{"formula": "SrCaAgAu", "sg": "F-43m, cubic", "xc": "r2SCAN", "real part of the dielectric function at 633 nm": -0.48, "imaginary part of the dielectric function at 633 nm": 6.7}
{"formula": "Ca3Pt2As4", "sg": "C2/m", "xc": "r2SCAN", "color coordinate L*": 70, "CIE a*": 0.00, "color parameter b*": 1, "CIELAB chroma": 1}
{"formula": "K6Ti2OS6", "sg": "P21/c, monoclinic", "xc": "r2SCAN+rVV10", "conduction-band density-of-states effective mass [mₑ]": 4.2, "conduction band effective density of states Nc at 300 K [cm^-3]": 2.2e+20, "splitting between the lowest and second-lowest conduction bands [eV]": 0.00, "hole density-of-states effective mass [mₑ]": 15, "effective valence band density of states (300 K) [cm^-3]": 1.4e+21, "valence-band separation Ev1 − Ev2 [eV]": 0.00}
{"formula": "MnCuAuGa", "sg": "F-43m", "xc": "r2SCAN", "E_form [eV/atom]": -0.16}
{"formula": "Sc4CuAuC2", "sg": "P-6m2, hexagonal", "xc": "r2SCAN", "plasma frequency [eV]": 2.90, "square root of the mean-square Fermi velocity [×10⁵ m/s]": 3.11, "ρ·λ [×10⁻¹⁶ Ω m²]": 19.3, "minimum plasma energy ħω_p [eV]": 2.20, "maximum Drude plasma frequency [eV]": 3.19, "product of resistivity and electron mean free path along the most favourable axis [×10⁻¹⁶ Ω m²]": 16.0}
{"formula": "ScMg14Zn", "sg": "P4/mmm, tetragonal", "xc": "r2SCAN", "plasma frequency [eV]": 4.06, "square root of the mean-square Fermi velocity [×10⁵ m/s]": 5.74, "ρ·λ [×10⁻¹⁶ Ω m²]": 18.6, "minimum plasma energy ħω_p [eV]": 3.81, "maximum Drude plasma frequency [eV]": 4.52, "product of resistivity and electron mean free path along the most favourable axis [×10⁻¹⁶ Ω m²]": 15.3}
{"formula": "Hg2TeS", "sg": "P-4m2, tetragonal", "xc": "r2SCAN+rVV10", "DOS at EF [per eV per atom]": 0.008}
{"formula": "Na2AgBr2Cl", "sg": "I4/mmm, tetragonal", "xc": "r2SCAN+rVV10 shifted to the HSE06 gap", "threshold energy for direct absorption of 1 per micrometer [eV]": 4.74, "calculated absorption edge offset above Eg [eV]": 1.14, "threshold energy for direct absorption of 10 per micrometer [eV]": 4.91, "direct absorption coefficient at 589 nm [per μm]": 0.00, "theoretical maximum power conversion efficiency of a 0.5 μm thick solar cell from direct absorption [%]": 0.0}
{"formula": "CsMgRhF6", "sg": "Imma, orthorhombic", "xc": "r2SCAN", "r2SCAN gap without SOC [eV]": 1.79}
{"formula": "Ba2Cu2Te4O11Br2", "sg": "P-1, triclinic", "xc": "r2SCAN+U", "Te 5p orbital occupancy per atom": 1.9, "mean energy of the filled tellurium 5p states measured from the valence band edge [eV]": -4.76, "Br 4p orbital occupancy per atom": 5.7, "mean energy of the filled bromine 4p states measured from the valence band edge [eV]": -1.19, "O 2p orbital occupancy per atom": 5.1, "mean energy of the filled oxygen 2p states measured from the valence band edge [eV]": -3.24}
{"formula": "MgCo3P8O24", "sg": "C2", "xc": "r2SCAN+U", "stiffness matrix element C44 [GPa]": 66.6, "stiffness matrix element C55 [GPa]": 41.8, "stiffness matrix element C66 [GPa]": 43.7, "stiffness matrix element C15 [GPa]": 3.4, "stiffness matrix element C25 [GPa]": -4.9, "stiffness matrix element C35 [GPa]": 0.9}
{"formula": "Li2Ga3SbO8", "sg": "R-3m, rhombohedral", "xc": "r2SCAN", "magnitude of CQ(Ga) [MHz]": 25.0, "max. NQR freq. (Ga) [MHz]": 13.2, "EFG tensor eigenvalue Vzz for Sb [×10²¹ V/m²]": -6.51, "EFG asymmetry (Sb)": 0.00, "magnitude of CQ(Sb) [MHz]": 85.4, "max. NQR freq. (Sb) [MHz]": 25.6}